At the DFT (r2SCAN) level, ZnHgGe$_{2}$P$_{2}$As$_{2}$ in P1, triclinic shows an elastic Debye temperature of 316.2 K. According to hybrid DFT (HSE06), Th2NAsO in P3m1 has a calculated widest gap near the Fermi level of 1.549 eV and a calculated gap between filled and empty levels of 1.549 eV.